HSE06 ΔSCF on r²SCAN geometries gives a Ga atom (neighbours O at 1.83, 1.85 and 1.87 Å; H at 1.63 Å; nearest metal Ga at 2.98 Å; 1.63 Å from the defect) at an O vacancy holding one H (charge +1; as H on metal; the missing O was bonded to 2 Ga and 1 Zn; nearest metals Ga at 1.8 Å, Zn at 1.9 Å, Ga at 2.8 Å, Ga at 3.2 Å and In at 3.5 Å) in amorphous In-Ga-Zn-O (In:Ga:Zn = 10:1:1) (remark: not checked against measurements; a learned potential made the glass; without the cell's charged background, about 0.2 eV higher per unit of positive charge) an E_B(Ga 2p) − ⟨E_B(Ga 2p, defect-free film)⟩ of -0.02 eV.
LAK ΔSCF on r²SCAN geometries predicts that the nearest metal to an H on metal at an O vacancy holding one H (charge +1) in amorphous In-Ga-Zn-O (In:Ga:Zn = 3:1:1) (remark: not checked against measurements; a learned potential made the glass; without the cell's charged background, about 0.2 eV higher per unit of positive charge; some sites include a lasting rearrangement of the glass) has a ΔE_B(Ga 2p) relative to the Ga average in the defect-free film (mean of 8 sites where the atom is Ga) of 0.15 eV, a Ga 2p XPS binding-energy shift from the element's average in the defect-free film (lowest of 8 sites occupied by Ga) of -0.32 eV, a Ga 2p BE shift vs. the defect-free film's Ga mean (highest of 8 sites occupied by Ga) of 0.63 eV, a Ga 2p XPS binding energy shift from the gallium average of the defect-free film, mean of the 3 sites coordinated to 3 O and 1 H of 0.04 eV, a Ga 2p XPS binding energy shift from the gallium average of the defect-free film, mean of the 5 sites coordinated to 4 O and 1 H of 0.21 eV and a ΔE_B(In 3d) relative to the In average in the defect-free film (mean of 10 sites where the atom is In) of 0.14 eV.